Relaxed structures from a DFT study of interstitial O near the interface of amorphous ZrO2 on amorphous SiO2

They can include metastable forms and reference structures, such as a clean host or a free molecule. Learned potentials proposed many of the starting structures, and made any amorphous part.

A periodic cell (O301Si70Zr80, charge -1, net moment 1 μB), relaxed in HSE06:
451
Lattice="11 11 0 -11 11 0 0 0 24.5741" pbc="T T T"
Zr -2.96 7.389 0.096
O 7.023 14.672 0.124
Si -2.981 13.354 0.245
Si 8 13.36 0.221
O -3.942 14.68 0.15
Zr -2.931 18.376 0.162
Zr -7.714 10.781 0.284
Zr 3.264 10.767 0.288
O 0.735 8.684 0.483
O 0.713 19.733 0.459
O 1.212 3.315 0.595
O 1.234 14.247 0.567
Zr -6.679 7.607 0.929
O 7.059 12.222 0.95
Zr 4.34 7.627 0.968
O -3.953 12.239 0.967
O -1.688 2.813 1.093
O -1.657 13.79 1.099
Zr -0.391 4.678 1.171
O -4.763 8.04 1.241
Zr -0.33 15.659 1.192
O 6.258 8.012 1.302
Zr -0.224 10.302 1.288
O -9.417 11.29 1.331
O 1.556 11.287 1.314
O -2.225 16.745 1.338
Zr -0.208 21.338 1.314
O -2.277 5.804 1.369
O -1.988 8.714 1.424
Zr -3.713 10.098 1.529
O -1.986 19.715 1.5
Zr 7.293 10.097 1.574
O -7.57 9.292 1.928
O -7.024 11.886 1.91
O 3.949 11.873 1.92
O 3.364 9.259 1.984
O -1.913 11.159 2.048
O 9.086 11.165 2.071
Zr -8.752 13.16 2.122
Zr 2.234 13.151 2.149
O 0.585 5.955 2.351
O 0.609 16.954 2.37
O 3.422 6.706 2.522
O 4.174 14.337 2.523
O -6.825 14.355 2.493
O 3.42 17.709 2.499
Zr -5.315 12.962 2.694
Zr 5.659 12.947 2.775
O 0.241 1.653 3.033
Zr -3.181 4.97 3.028
O 0.213 9.112 2.991
O -5.121 10.837 2.955
O 5.835 10.824 2.989
O -3.57 13.967 2.988
O 7.39 13.982 2.981
Zr -3.117 15.951 3.003
O 0.247 20.138 3
O 0.262 12.664 3.067
Zr -1.704 1.942 3.185
O -1.21 4.19 3.229
Zr -1.683 12.919 3.2
O -1.173 15.172 3.242
Zr 1.688 7.685 3.319
Zr 1.702 18.689 3.344
O 1.683 3.641 3.442
O -3.408 9.212 3.369
O 7.608 9.276 3.439
O 1.715 14.663 3.431
O -5.099 5.475 3.515
Zr -1.635 8.292 3.506
O -5.062 16.45 3.481
Zr -7.253 10.493 3.562
Zr 3.7 10.485 3.594
Zr -1.604 19.378 3.595
Zr 3.933 5.022 3.679
Zr 3.894 16.024 3.687
O -8.394 12.093 3.997
O 2.582 12.084 4.013
O -2.719 17.671 4.04
O -2.741 6.633 4.138
Zr 0.332 5.075 4.389
Zr 0.345 16.091 4.416
O -8.174 8.822 4.534
O -2.668 11.612 4.498
O 8.259 11.666 4.497
O -0.076 7.156 4.562
O 2.7 8.836 4.608
O -5.551 12.738 4.647
O -0.023 18.194 4.59
O 2.198 6.035 4.664
O 5.412 12.728 4.73
O 2.218 17.049 4.676
Zr -4.239 10.216 4.927
Zr 1.144 2.111 5.033
Zr 6.7 10.239 4.972
Zr 1.147 13.099 5.082
O -6.236 10.255 5.248
O -1.016 2.472 5.275
O 4.691 10.232 5.286
O -1.018 13.443 5.307
O 3.842 3.879 5.358
O -3.485 4.436 5.382
O 6.171 8.292 5.45
O -1.741 8.982 5.427
O 3.897 14.935 5.4
O -3.44 15.454 5.396
Zr -4.369 17.334 5.418
Zr -4.403 6.316 5.516
O -4.743 8.292 5.549
O -1.678 20.101 5.517
O 0.285 0.286 5.608
O 4.586 6.296 5.6
O 4.574 17.357 5.633
O 0.304 11.26 5.668
O 1.234 3.962 5.883
O 1.268 14.969 5.857
O -0.881 5.346 6.09
O -0.918 16.35 6.061
Zr 9.271 11.449 6.24
Zr 4.219 8.396 6.266
Zr -6.741 8.452 6.27
Zr -1.737 11.468 6.301
Zr -6.493 13.179 6.355
Zr -1.101 7.354 6.471
Zr 4.477 13.277 6.464
Zr -0.991 18.393 6.536
Zr -2.105 3.745 6.576
Zr 2.772 5.207 6.628
Zr -2.073 14.734 6.618
O -8.618 12.606 6.705
O 2.455 12.722 6.721
Zr 2.797 16.254 6.687
O -3.645 10.802 6.789
O 7.412 10.686 6.855
O -3.006 17.893 6.905
O -2.999 6.686 7.088
Zr 1.028 10.08 7.076
O 0.628 8.034 7.247
O -7.998 9.802 7.23
Zr -9.803 10.508 7.185
O 0.672 19.501 7.17
O 2.956 9.767 7.348
O 8.376 12.921 7.279
O 3.216 7.01 7.54
O -2.443 12.905 7.501
O -6.082 11.624 7.604
O 4.948 11.608 7.618
O -5.059 13.895 7.601
O 3.247 18.09 7.587
O -0.961 10.173 7.732
O 5.913 13.965 7.746
O 1.178 16.709 7.857
O 3.468 3.734 7.967
O 5.149 8.706 8.023
O 10.253 10.774 7.993
O 1.28 5.469 8.102
O -5.855 8.872 8.065
O 0.082 14.129 8.139
O 3.4 14.771 8.072
O 0.188 2.917 8.283
O -5.2 16.751 8.268
O -5.274 5.839 8.446
Zr 6.785 12.053 8.375
O -2.157 4.292 8.534
Zr -4.187 12.032 8.458
O -2.246 15.517 8.49
O 1.098 11.325 8.646
O -1.03 18.033 8.586
Zr 2.028 2.368 8.718
Zr 1.814 13.248 8.662
Zr 1.599 18.572 8.764
Zr -3.05 17.398 8.88
Zr 1.771 7.31 9.007
O -9.173 11.361 8.958
Zr -3.258 6.101 9.088
Zr 4.032 10.398 9.05
Zr -7.085 10.533 9.052
Zr -0.236 15.752 9.249
Zr -0.173 4.612 9.314
O -1.217 6.551 9.261
Zr -5.843 14.857 9.319
Zr 5.07 15.098 9.443
Zr 4.927 7.362 9.52
Zr -6.141 7.521 9.499
O -2.722 10.984 9.575
O 3.24 8.592 9.73
O -7.907 8.664 9.671
O 6.053 10.533 9.739
O 3.39 12.341 9.664
O -7.117 12.818 9.71
O 6.963 7.871 9.775
O 0.502 8.757 9.829
Zr -0.721 10.5 9.765
O -5.168 10.797 9.833
O 8.402 12.074 9.83
O -4.015 7.769 9.877
Zr 10.136 10.686 9.991
O 0.374 19.948 9.981
O 3.459 6.028 10.074
O -4.364 13.702 10.085
O 5.966 13.277 10.216
O -4.581 16.317 10.18
O 3.682 16.963 10.193
O -4.069 4.641 10.339
O 0.919 17.241 10.265
O 1.366 14.646 10.412
O 1.465 3.537 10.528
O 0.942 6.099 10.585
O -1.868 17.001 10.613
Zr 7.965 13.905 10.739
O 9.029 9.191 10.898
Zr -3.747 9.679 10.858
O -0.073 11.946 10.911
O -1.173 14.607 10.854
O -1.157 3.716 10.989
O -1.722 9.192 11.046
Zr -0.602 18.507 11.028
Zr -0.607 7.499 11.101
Zr 7.01 9.434 11.138
O -0.036 0.955 11.158
O 3.939 14.732 11.198
Zr -3.083 14.987 11.233
O -5.91 8.584 11.333
O -6.884 14.828 11.273
O 5.131 8.336 11.457
O 3.936 10.626 11.465
O -7.3 10.784 11.463
Zr 2.577 5.127 11.636
Zr 4.189 12.747 11.572
Zr 2.467 16.237 11.591
Zr -6.908 12.81 11.737
Zr 0.205 13.561 11.919
O -2.142 6.496 11.984
Zr 0.218 2.679 12.073
Si -6.851 9.475 12.301
O -3.611 10.951 12.332
Si 4.197 9.328 12.371
O 7.402 10.879 12.403
O 2.324 12.889 12.48
O 0.885 18.019 12.454
O -8.707 12.978 12.641
O 7.935 13.414 12.615
O -2.984 13.541 12.582
O -3.409 16.423 12.623
O 0.479 7.444 12.748
O -3.788 8.206 13.036
O -5.433 12.732 12.979
O 2.922 8.714 13.142
O -8.115 8.805 13.079
Si -3.869 12.31 13.142
O 5.489 12.601 13.051
O 3.429 5.955 13.243
O 7.257 8.057 13.158
Si 7.042 12.201 13.245
O 0.797 15.264 13.187
O 3.39 16.908 13.245
O -1.383 18.269 13.206
O 0.875 4.349 13.279
Si -2.707 7.025 13.381
Si -2.915 17.661 13.465
O 5.258 9.698 13.58
O -5.853 9.838 13.559
O 0.197 12.784 13.798
O 0.167 1.898 13.943
Si 1.747 12.409 13.943
Si 0.169 18.199 13.871
O 1.94 10.847 14.124
Si -9.313 12.435 14.082
Si -4.855 8.725 14.173
O -9.231 10.86 14.174
O -3.387 5.866 14.285
Si 0.033 7.477 14.283
O -1.567 7.742 14.297
Si 6.209 8.625 14.317
Si -8.898 9.328 14.397
O -5.702 7.391 14.504
Si 2.242 9.338 14.489
Si 4.272 6.08 14.597
O -1.544 15.147 14.567
Si 0.079 15.436 14.644
Si 4.295 17.102 14.556
O 0.686 19.556 14.559
O -1.458 4.193 14.668
Si 0.145 4.552 14.747
O 5.354 7.309 14.66
O -3.544 12.013 14.708
O 7.44 11.938 14.794
O -5.979 15.654 14.824
O 5.02 15.664 14.805
O 0.231 17.038 14.949
O 0.882 8.649 14.984
O -3.034 17.267 15.025
O 0.338 6.118 15.081
O 2.632 13.152 15.056
O -8.334 13.102 15.155
O -3.963 9.43 15.332
Si -2.744 4.871 15.391
O 7.129 9.374 15.424
Si -2.595 15.807 15.617
O -8.022 9.216 15.749
O 3.291 9.268 15.71
Si -3.416 10.892 15.84
Si 7.712 10.838 15.92
O 3.404 6.317 15.962
O 0.582 14.757 16.01
O 7.125 14.85 15.977
O 3.535 17.377 15.986
O 0.643 3.812 16.102
O -3.869 14.909 16.063
Si 5.504 14.893 16.147
Si -5.485 14.944 16.195
O 9.269 10.88 16.408
O 4.838 13.425 16.364
O -6.107 13.464 16.416
O -1.911 10.923 16.462
Si 3.287 12.981 16.518
O -2.199 5.744 16.642
Si -7.628 12.964 16.596
O -1.73 16.109 16.93
O 0.341 1.357 17.11
O -4.341 11.257 17.115
O -7.811 11.464 17.115
O 3.039 11.49 17.054
O 0.213 12.382 17.089
Si -7.738 9.871 17.193
Si 3.356 9.93 17.174
O 6.948 11.217 17.284
Si 0.801 13.887 17.344
Si 0.897 2.88 17.386
Si 4.076 6.185 17.432
O 4.932 15.711 17.439
Si 4.296 17.206 17.41
O -6.088 15.792 17.452
O 2.499 2.862 17.622
O -5.386 7.125 17.602
O 2.409 13.877 17.552
O 5.181 7.322 17.738
O -6.261 9.596 17.737
O 4.83 9.856 17.73
Si -1.111 11.646 17.668
Si 10.012 11.601 17.665
Si -2.058 5.769 18.237
O 2.43 9.096 18.195
O -8.692 9.159 18.283
Si -4.923 10.301 18.256
O -3.544 17.365 18.319
Si 6.202 10.298 18.357
O 9.158 12.752 18.447
Si -2.141 16.63 18.385
O -1.949 12.819 18.456
O 2.96 6.46 18.569
O 3.266 17.636 18.575
O -0.68 6.478 18.687
O 7.001 8.93 18.711
O -3.976 9.05 18.651
O 0.093 14.409 18.721
O 0.192 3.368 18.761
O -2.241 4.285 18.823
Si 6.388 7.434 18.798
O 10.326 10.507 18.822
O -0.738 10.56 18.807
Si -4.477 7.526 18.87
O -1.024 17.659 18.864
O -3.196 6.609 18.952
Si -1.322 3.058 19.263
Si 2.591 7.894 19.27
O -2.307 15.33 19.313
Si 2.588 18.924 19.302
Si -1.358 14.034 19.366
O -5.104 11.196 19.582
O 5.968 11.144 19.696
O 1.199 18.445 19.877
O 1.197 7.717 19.998
Si -0.315 7.22 20.075
Si -0.342 18.236 20.186
O 5.943 7.082 20.317
O -5.211 7.283 20.285
Si -1.191 10.156 20.308
O 3.685 8.329 20.398
O -1.19 8.547 20.401
Si 9.895 10.226 20.361
O -7.492 8.431 20.551
O -2.677 10.689 20.636
O -1.013 19.643 20.615
O 8.391 10.714 20.672
Si -4.097 11.423 20.819
O -1.421 2.877 20.878
Si 6.974 11.443 20.907
O -3.881 13.002 21.025
O 7.143 13.033 21.02
O -1.371 13.67 20.958
O -0.499 6.152 21.287
Si 4.749 7.522 21.322
Si -6.367 7.58 21.36
O -0.161 10.849 21.359
O 10.888 11.029 21.359
O -0.523 17.15 21.374
Si -2.722 2.828 21.847
O 3.966 6.248 21.929
Si -2.716 13.732 21.875
O 3.914 17.233 21.893
O -4.826 10.853 22.131
O -3.28 4.291 22.221
O -3.216 15.22 22.247
O 6.279 10.921 22.256
O 5.408 8.455 22.491
O -5.668 8.418 22.578
O 1.002 1.926 22.824
Si -0.311 6.573 22.843
O 1.059 7.49 22.786
Si 0.397 11.304 22.8
Si -10.578 11.399 22.832
O 0.977 12.836 22.795
O 1.068 18.554 22.76
O 5.16 15.205 22.948
Si -0.276 17.601 22.911
O 2.613 4.136 23.027
O 2.576 15.076 22.98
O -5.788 15.209 22.96
Si 3.901 5.148 23.129
O -9.295 10.329 23.13
O 1.693 10.26 23.124
Si 3.834 16.128 23.093
Si -4.927 9.71 23.236
O -1.565 7.446 23.317
Si 6.105 9.703 23.27
O -2.535 12.964 23.3
O 8.501 13.051 23.265
Si -4.35 4.605 23.406
Si -4.288 15.597 23.41
O -1.52 18.467 23.41
Si 1.586 8.669 23.717
Si 1.965 13.76 23.718
Si 1.579 19.731 23.704
Si 1.973 2.84 23.763
O -4.247 6.137 23.814
O -4.17 17.137 23.783
O -0.187 5.353 23.901
O 7.489 9.349 24.035
O -3.526 9.367 23.974
O -0.594 11.011 24.01
O 10.428 11.087 24.035
O -0.085 16.386 23.953
O 3.156 8.627 24.108
O -7.855 8.667 24.101
O 3.1 12.745 24.273
O -7.919 12.825 24.37
O 3.956 5.955 24.519
O 5.213 10.201 24.541
O -5.766 10.293 24.504
O 3.863 16.947 24.478

A periodic cell (O301Si70Zr80, charge -2), relaxed in HSE06:
451
Lattice="11 11 0 -11 11 0 0 0 24.5741" pbc="T T T"
Zr -2.972 7.38 0.092
O -3.955 14.672 0.12
O 7.008 14.663 0.11
Si 7.979 13.345 0.212
Si -2.978 13.37 0.246
Zr -2.936 18.35 0.219
Zr -7.674 10.808 0.271
Zr 3.245 10.759 0.283
O 0.736 8.668 0.473
O 0.721 19.81 0.526
O 1.225 3.313 0.585
O 1.202 14.262 0.576
Zr -6.684 7.615 0.938
Zr 4.331 7.635 0.943
O 7.033 12.209 0.934
O -3.938 12.258 0.982
O -1.706 2.797 1.078
O -1.659 13.803 1.108
Zr -0.408 4.652 1.162
O -4.763 8.037 1.223
Zr -0.375 15.673 1.241
O 6.244 7.992 1.305
Zr -0.232 10.285 1.276
O -9.348 11.314 1.319
O 1.537 11.28 1.313
O -2.294 5.802 1.365
O -1.989 8.716 1.406
O -2.264 16.755 1.448
Zr -0.175 21.44 1.417
Zr -3.711 10.115 1.52
O -2.002 19.705 1.531
Zr 7.286 10.076 1.583
O -7.518 9.322 1.929
O -6.987 11.924 1.9
O 3.945 11.858 1.906
O 3.357 9.267 1.951
O -1.902 11.161 2.045
O 9.031 11.155 2.084
Zr -8.737 13.165 2.117
Zr 2.238 13.161 2.129
O 0.57 5.93 2.332
O 0.594 16.976 2.394
O 3.416 6.714 2.497
O 4.179 14.322 2.482
O -6.837 14.396 2.525
O 3.413 17.721 2.502
Zr -5.302 13.012 2.711
Zr 5.652 12.927 2.769
O 0.184 1.501 2.96
Zr -3.206 4.962 3.021
O 0.2 9.09 2.977
O 5.825 10.803 2.994
O -5.096 10.868 2.962
O -3.555 14.006 3.031
O 7.37 13.974 2.967
O 0.25 20.169 3.037
O 0.272 12.712 3.068
Zr -1.734 1.925 3.19
O -1.238 4.171 3.206
Zr -1.687 12.933 3.2
Zr -3.101 16.021 3.219
Zr 1.655 7.648 3.297
O -3.421 9.199 3.341
O -1.143 15.164 3.289
O 1.541 3.55 3.436
O 1.781 14.702 3.413
Zr 1.702 18.716 3.362
O -5.119 5.461 3.516
Zr -1.654 8.275 3.482
O 7.574 9.225 3.452
Zr -7.216 10.518 3.556
Zr 3.693 10.479 3.572
O -5.038 16.478 3.63
Zr -1.613 19.375 3.618
Zr 3.989 5.097 3.709
Zr 3.857 15.993 3.657
O -8.403 12.091 3.975
O 2.576 12.077 3.99
O -2.755 6.62 4.135
O -2.604 17.687 4.212
Zr 0.306 5.033 4.387
Zr 0.368 16.116 4.43
O -0.106 7.133 4.537
O -8.152 8.845 4.53
O -2.666 11.611 4.485
O 8.223 11.65 4.502
O 2.153 6.006 4.622
O 2.688 8.821 4.574
O -5.573 12.762 4.647
O 0.027 18.224 4.621
O 5.379 12.734 4.717
O 2.24 17.058 4.686
Zr -4.221 10.203 4.924
Zr 1.141 2.083 5.031
Zr 6.691 10.165 4.992
Zr 1.152 13.093 5.069
O -1.011 2.466 5.239
O -6.211 10.262 5.248
O 3.834 3.88 5.347
O 4.683 10.215 5.271
O -1.007 13.413 5.317
O -3.489 4.421 5.383
O -1.762 8.977 5.399
O 3.926 14.95 5.391
Zr -4.414 6.3 5.52
O 4.444 6.322 5.549
O 6.129 8.217 5.494
O -4.731 8.281 5.542
O -3.382 15.479 5.479
O -1.663 20.158 5.519
O -10.712 11.273 5.611
O 0.302 11.248 5.652
O 4.58 17.371 5.663
O 1.293 14.96 5.842
Zr -4.467 17.255 5.794
O 1.236 3.942 5.882
O -0.893 5.325 6.082
O -0.862 16.357 6.098
Zr 4.153 8.399 6.216
Zr 9.266 11.393 6.22
Zr -6.725 8.462 6.272
Zr -1.751 11.463 6.297
Zr -1.116 7.342 6.432
Zr -6.485 13.203 6.374
Zr 4.485 13.281 6.465
Zr -0.974 18.393 6.539
Zr -2.111 3.715 6.574
Zr 2.771 5.194 6.617
O -8.609 12.605 6.698
O 2.459 12.717 6.705
Zr -1.98 14.706 6.664
Zr 2.835 16.263 6.684
O -3.645 10.807 6.779
O 7.399 10.655 6.861
O -2.928 18.015 6.965
O -2.99 6.682 7.089
Zr 0.991 10.095 7.083
O 0.61 8.03 7.217
O -7.978 9.822 7.224
Zr -9.807 10.476 7.181
O 0.699 19.477 7.186
O 8.389 12.887 7.261
O 2.909 9.762 7.354
O 3.233 7.017 7.547
O -2.43 12.89 7.525
O -6.062 11.645 7.614
O 4.94 11.616 7.618
O -5.029 13.935 7.584
O 3.265 18.1 7.599
O -0.988 10.157 7.726
O 5.945 13.959 7.737
O 5.919 5.93 7.888
O 1.256 16.66 7.905
O 3.49 3.729 7.955
O 5.124 8.796 7.97
O 10.236 10.731 7.983
O 1.277 5.481 8.081
O -5.838 8.875 8.064
O 0.07 14.148 8.109
O 3.436 14.753 8.053
O 0.195 2.915 8.288
O -5.257 5.826 8.437
Zr 6.794 12.037 8.366
O -2.141 4.28 8.526
Zr -4.193 12.053 8.488
O -2.212 15.504 8.495
O 1.041 11.368 8.635
Zr 1.812 13.265 8.638
O -0.943 17.944 8.6
Zr 2.043 2.347 8.702
Zr 1.608 18.54 8.786
O -9.229 11.335 8.942
Zr -3.059 17.357 8.892
Zr 1.754 7.342 8.953
Zr 4.031 10.382 9.04
Zr -3.242 6.088 9.087
Zr -7.095 10.533 9.052
Zr -0.149 4.605 9.31
O -1.195 6.526 9.291
Zr 4.964 7.354 9.343
Zr -5.74 14.955 9.279
Zr -0.225 15.771 9.26
Zr 5.093 15.082 9.435
Zr -6.135 7.512 9.484
O -2.738 10.969 9.58
O 3.371 12.333 9.647
O 6.957 7.864 9.732
O 3.249 8.543 9.708
O -7.9 8.656 9.673
O 6.056 10.531 9.736
O -7.189 12.714 9.694
O 0.501 8.779 9.802
Zr -0.742 10.505 9.765
O 8.411 12.073 9.818
O -4.006 7.754 9.871
O -5.18 10.791 9.854
O 3.637 5.91 9.971
Zr 10.159 10.672 9.982
O 0.385 19.934 9.987
O -4.397 13.643 10.078
O 5.972 13.266 10.209
O -4.433 16.212 10.156
O 3.7 16.948 10.189
O -4.05 4.628 10.332
O 0.947 17.22 10.309
O 1.376 14.619 10.4
O 1.496 3.556 10.515
O 1.041 6.143 10.561
O -1.862 17.014 10.647
Zr 7.99 13.89 10.73
O 9.03 9.18 10.879
Zr -3.753 9.659 10.857
O -0.106 11.924 10.948
O -1.164 14.621 10.858
O -1.133 3.709 10.988
O -1.718 9.169 11.037
Zr -0.593 18.503 11.045
O -0.033 0.962 11.145
Zr -0.575 7.498 11.099
Zr 7.003 9.407 11.12
O 3.95 14.713 11.189
O -6.822 14.774 11.214
O -5.896 8.555 11.333
Zr -3.088 15.004 11.256
O 5.133 8.307 11.395
O 3.918 10.597 11.424
Zr 2.688 5.114 11.533
O -7.306 10.746 11.482
Zr 4.187 12.722 11.547
Zr 2.488 16.208 11.586
Zr -6.861 12.77 11.694
Zr 0.197 13.558 11.913
O -2.107 6.485 11.986
Zr 0.26 2.681 12.071
Si 4.196 9.285 12.313
Si -6.839 9.44 12.307
O -3.589 10.912 12.342
O 7.414 10.853 12.389
O 2.329 12.876 12.47
O 0.889 18.05 12.473
O -8.655 12.989 12.624
O 7.927 13.398 12.604
O -2.971 13.51 12.58
O -3.36 16.393 12.695
O 0.478 7.427 12.761
O -3.776 8.175 13.036
O 5.485 12.561 13.03
O -5.416 12.691 12.974
O 7.263 8.037 13.149
O 2.925 8.689 13.113
O -8.085 8.75 13.098
Si -3.85 12.281 13.138
O 3.466 5.919 13.194
Si 7.043 12.175 13.224
O 0.809 15.265 13.183
O 3.402 16.885 13.245
O -1.373 18.294 13.241
O 0.841 4.313 13.316
Si -2.687 7.001 13.38
O 5.256 9.669 13.524
Si -2.892 17.662 13.497
O -5.837 9.806 13.562
O 0.204 12.783 13.798
O 0.206 1.831 13.914
Si 1.75 12.392 13.929
Si 0.181 18.222 13.89
O 1.934 10.826 14.101
Si -9.26 12.423 14.056
Si -4.84 8.693 14.173
O -9.117 10.853 14.158
O -3.375 5.834 14.271
Si 0.038 7.453 14.296
O -1.562 7.723 14.312
Si 6.201 8.612 14.289
Si -8.859 9.31 14.404
O -5.686 7.361 14.514
Si 2.253 9.318 14.461
Si 4.285 6.053 14.562
O 5.354 7.291 14.637
O -1.525 15.159 14.579
Si 0.098 15.447 14.641
Si 4.299 17.082 14.559
O 0.704 19.578 14.581
O -1.468 4.154 14.725
O -3.535 11.986 14.711
Si 0.133 4.529 14.776
O 7.443 11.924 14.779
O -5.958 15.633 14.806
O 5.014 15.641 14.818
O 0.906 8.622 14.985
O 2.637 13.127 15.049
O 0.255 17.048 14.955
O 0.325 6.098 15.106
O -3.01 17.289 15.065
O -8.324 13.115 15.154
O -3.948 9.398 15.335
Si -2.756 4.858 15.408
O 7.103 9.368 15.408
Si -2.576 15.816 15.629
O 3.312 9.263 15.68
O -7.999 9.182 15.766
Si -3.413 10.863 15.838
O 3.41 6.292 15.925
Si 7.696 10.826 15.913
O 0.604 14.763 16.006
O 7.113 14.843 16.003
O 3.536 17.365 15.988
O 0.642 3.789 16.128
O -3.851 14.912 16.066
Si -5.468 14.932 16.181
Si 5.492 14.877 16.164
O 9.247 10.855 16.428
O 4.832 13.406 16.377
O -6.091 13.454 16.413
O -1.91 10.9 16.469
Si 3.281 12.96 16.515
O -2.237 5.763 16.648
Si -7.614 12.954 16.588
O -1.708 16.101 16.947
O 3.025 11.469 17.046
O 0.339 1.325 17.12
O -4.347 11.224 17.107
O -7.787 11.448 17.092
O 0.203 12.383 17.073
Si -7.732 9.857 17.202
Si 3.347 9.909 17.154
O 6.913 11.212 17.266
Si 0.8 13.882 17.335
Si 0.903 2.845 17.399
Si 4.082 6.174 17.397
O -6.083 15.781 17.433
Si 4.288 17.198 17.417
O 4.909 15.696 17.453
O 2.507 2.828 17.631
O -5.385 7.102 17.616
O 2.406 13.855 17.551
O 5.192 7.308 17.701
O 4.808 9.835 17.744
Si -1.11 11.638 17.663
Si 10.003 11.58 17.677
O -6.267 9.574 17.774
Si -2.068 5.766 18.24
O 2.408 9.067 18.157
O -8.704 9.163 18.291
Si -4.919 10.282 18.263
Si 6.186 10.288 18.349
O -3.532 17.361 18.31
O 9.148 12.739 18.445
Si -2.132 16.621 18.398
O 2.969 6.448 18.536
O -1.949 12.806 18.456
O 3.254 17.642 18.574
O -0.688 6.48 18.677
O 6.999 8.923 18.687
O -3.975 9.03 18.664
O 0.091 14.4 18.714
O 0.202 3.329 18.78
O -2.226 4.273 18.806
Si 6.389 7.425 18.773
O 10.325 10.505 18.849
O -0.722 10.557 18.803
Si -4.482 7.507 18.888
O -1.019 17.642 18.902
O -3.203 6.586 18.984
Si 2.59 7.876 19.242
Si -1.322 3.042 19.262
O -2.311 15.317 19.316
Si 2.582 18.929 19.31
Si -1.358 14.023 19.364
O -5.089 11.197 19.576
O 5.956 11.124 19.694
O 1.2 18.449 19.904
O 1.206 7.686 19.984
Si -0.312 7.209 20.069
Si -0.34 18.233 20.22
O 5.935 7.075 20.289
O -5.221 7.273 20.301
Si -1.178 10.154 20.303
O 3.685 8.328 20.363
O -1.172 8.545 20.398
Si 9.886 10.223 20.388
O -7.491 8.438 20.552
O -2.666 10.682 20.628
O -1.016 19.64 20.637
O 8.373 10.699 20.671
Si -4.084 11.419 20.815
O -1.439 2.866 20.875
Si 6.959 11.429 20.907
O -3.868 12.995 21.029
O 7.125 13.02 21.006
O -1.361 13.662 20.956
O -0.508 6.139 21.276
Si 4.745 7.522 21.296
Si -6.378 7.582 21.371
O -0.154 10.855 21.35
O 10.85 11.028 21.409
O -0.515 17.162 21.419
Si -2.744 2.816 21.839
O 3.952 6.255 21.901
Si -2.703 13.731 21.878
O 3.891 17.24 21.9
O -4.819 10.842 22.119
O -3.306 4.279 22.206
O -3.207 15.221 22.232
O 6.273 10.913 22.261
O 5.408 8.449 22.464
O -5.676 8.421 22.586
O 1.001 1.938 22.819
Si -0.326 6.56 22.835
O 1.039 7.487 22.769
Si 0.389 11.305 22.799
O 0.963 12.839 22.803
O 1.047 18.576 22.833
Si 0.412 0.414 22.871
O -5.784 15.225 22.923
O 5.136 15.207 22.945
O 2.612 4.146 23.007
O 2.551 15.086 22.989
Si -0.298 17.624 22.959
Si 3.901 5.156 23.104
O -9.302 10.346 23.145
O 1.683 10.259 23.119
Si 3.813 16.134 23.101
Si -4.913 9.707 23.232
O -1.58 7.431 23.304
Si 6.101 9.686 23.269
O -2.517 12.97 23.304
O 8.477 13.036 23.253
Si -4.368 4.598 23.397
Si -4.286 15.601 23.391
O -1.544 18.489 23.441
Si 1.983 2.847 23.749
Si 1.575 8.661 23.7
Si 1.934 13.775 23.734
O -4.255 6.13 23.799
O -4.158 17.136 23.776
Si 1.563 19.767 23.76
O -0.202 5.34 23.891
O -3.51 9.362 23.958
O -0.609 10.995 23.997
O -0.134 16.404 23.999
O 3.146 8.619 24.077
O -7.858 8.689 24.118
O 7.473 9.332 24.051
O 10.448 11.137 24.105
O -7.89 12.839 24.331
O 3.068 12.766 24.307
O 3.96 5.96 24.495
O 5.186 10.175 24.526
O -5.726 10.309 24.506
O 3.852 16.952 24.484
